Computed values

Compound; Case; Method; Remark; Result
amorphous WO3 with an OH density of 4.1 nm⁻², as a model of native W oxide; "reaction C4H10O3P* + H2 → BuPO3H2 + H* at a full inhibitor layer of butylphosphonic acid (bound by BuPO3H2 + OH* → PC4H10O3* + H2O; 1.4 per nm²), 1.46 nm² cell, gas at 10 Pa"; transition-state theory on optB88-vdW//r2SCAN+rVV10; "r2SCAN+rVV10 missed its lab check on layers' densities and losses; a lower path may exist; one patch of a glass that a learned potential made"; "Arrhenius activation energy of the reaction from the adsorbed state (250 °C) 2.24 eV; log10 of the rate constant of the reaction from the adsorbed state in s⁻¹ (250 °C) -11.1; log10 of the reverse rate constant in s⁻¹ (250 °C) 6.7; log10 of the reaction probability per collision (250 °C) -24.1"
amorphous Si3N4 with 4.3×10¹⁴ cm⁻² NH2 and 4.3×10¹⁴ cm⁻² NH; "reaction [C8H18O3P]* + Ru(tmm)(CO)3 → [C8H18O3P]Ru(tmm)(CO)2* + CO (Ru(tmm)(CO)3 = tricarbonyl(trimethylenemethane)ruthenium) at a full inhibitor layer of octylphosphonic acid (bound by OctPO3H2 + NH2* → PC8H18O3* + NH3; 4.3 per nm²), less one molecule per cell,, 1.16 nm² cell, gas at 10 Pa"; transition-state theory on HSE06-D3(BJ)//r2SCAN+rVV10; "not checked against measurements; a lower path may exist; a structure isn't fully relaxed; energies may be too low, as the slab itself rearranged; from a constrained structure, not a true saddle; its edge-sharing tetrahedra may be unusually reactive; one patch of a glass that a learned potential made; the reference layer relaxed to a lower form; the slab has a lower form; with estimated vibrations"; "Arrhenius activation energy of the reaction from the adsorbed state (250 °C) 5.30 eV; log10 of the rate constant of the reaction from the adsorbed state in s⁻¹ (250 °C) -37.6; log10 of the reaction probability per collision (250 °C) -49.8"
amorphous SiO2 with 4.1 OH/nm²; "reaction O-H* + Ru(EtCp)2 → O-Ru(EtCp)* + EtCpH (Ru(EtCp)2 = bis(ethylcyclopentadienyl)ruthenium) at a full inhibitor layer of (dimethylamino)dimethyl(3,3,3-trifluoropropyl)silane (bound by SiMe2(C2H4CF3)(NMe2) + H* → SiC5H10F3* + C2H7N; 2.1 per nm²), less one molecule per cell,, 1.45 nm² cell, gas at 10 Pa"; transition-state theory on optB88-vdW//r2SCAN+rVV10; "not checked against measurements; from a constrained structure, not a true saddle; one patch of a glass that a learned potential made; the slab has a lower form; with estimated vibrations"; "Arrhenius activation energy of the reaction from the adsorbed state (250 °C) 2.42 eV; log10 of the rate constant of the reaction from the adsorbed state in s⁻¹ (250 °C) -12.2; log10 of the reverse rate constant in s⁻¹ (250 °C) 2.5; log10 of the reaction probability per collision (250 °C) -17.4"
Cu(111) (clean surface); "reaction C6H5S* + H2O → PhSH + OH* at a full inhibitor layer of benzenethiol (bound by PhSH → C6H5S* + ½ H2; 5.4 per nm²), 1.48 nm² cell, gas at 10 Pa"; transition-state theory on r2SCAN+rVV10; "this method missed its lab check on layers' densities and losses; includes a rearrangement of the surface"; "Arrhenius activation energy of the reaction from the adsorbed state (250 °C) 0.60 eV; log10 of the prefactor of the reaction from the adsorbed state in s⁻¹ (250 °C) 13.4; log10 of the rate constant of the reaction from the adsorbed state in s⁻¹ (250 °C) 7.6"
Si(100)-2×1 fully covered by H–Si–Si–NH2 dimers with the same orientation along the row; reaction N-H* + HfCp(NMe2)3 → N-Hf(C5H5)(NMe2)2* + HNMe2 (HfCp(NMe2)3 = (cyclopentadienyl)tris(dimethylamido)hafnium), 1.18 nm² cell, gas at 10 Pa; transition-state theory on optB88-vdW//r2SCAN+rVV10; r2SCAN+rVV10 missed its lab check on sticking probabilities; "Arrhenius activation energy of the reaction from the adsorbed state (250 °C) 0.49 eV; log10 of the rate constant of the reaction from the adsorbed state in s⁻¹ (250 °C) 5.7; log10 of the reverse rate constant in s⁻¹ (250 °C) 8.6; log10 of the reaction probability per collision (250 °C) -5.8"
Ru(0001) (clean surface); reaction Si(NCO)4 → Si(NCO)3* + NCO*, 1.01 nm² cell, gas at 10 Pa; transition-state theory on optB88-vdW//r2SCAN+rVV10; "r2SCAN+rVV10 missed its lab check on sticking probabilities; a lower path may exist"; "Arrhenius activation energy of the reaction from the adsorbed state (250 °C) 1.01 eV; log10 of the rate constant of the reaction from the adsorbed state in s⁻¹ (250 °C) 3.4; log10 of the reverse rate constant in s⁻¹ (250 °C) 5.2; log10 of the forward rate per site in s⁻¹, ignoring the reverse reaction (250 °C) 3.3"
W(110) (clean surface); "reaction ZrCp(NMe2)3 → C11H22N3Zr* + H* (by C-H scission; ZrCp(NMe2)3 = (cyclopentadienyl)tris(dimethylamido)zirconium) at a full inhibitor layer of aniline (bound by aniline → C6H6N* + ½ H2; 2.7 per nm²), less one molecule per cell,, 1.48 nm² cell, gas at 10 Pa"; transition-state theory on optB88-vdW//r2SCAN+rVV10; "not checked against measurements; with estimated vibrations"; "Arrhenius activation energy of the reaction from the adsorbed state (250 °C) 0.75 eV; log10 of the rate constant of the reaction from the adsorbed state in s⁻¹ (250 °C) 5.8; log10 of the reverse rate constant in s⁻¹ (250 °C) 4.3; log10 of the reaction probability per collision (250 °C) -3.8"
bare cubic TaN(100), distorted; "reaction Ta(NMe2)5 → Ta(NMe2)4* + NMe2* (Ta(NMe2)5 = pentakis(dimethylamido)tantalum) at a full inhibitor layer of bis(dimethylamino)dimethylsilane (bound by SiMe2(NMe2)2 → SiC4H12N* + C2H6N*; 1.3 per nm²), 1.54 nm² cell, gas at 10 Pa"; transition-state theory on r2SCAN+rVV10; "not checked against measurements; from a constrained structure, not a true saddle; its electronic state is in doubt; the ideal slab's distortion is peculiar to this cell; with estimated vibrations"; "Arrhenius activation energy of the reaction from the adsorbed state (250 °C) 1.36 eV; log10 of the prefactor of the reaction from the adsorbed state in s⁻¹ (250 °C) 10.2; log10 of the rate constant of the reaction from the adsorbed state in s⁻¹ (250 °C) -2.8; log10 of the forward rate per site in s⁻¹, ignoring the reverse reaction (250 °C) -10.9"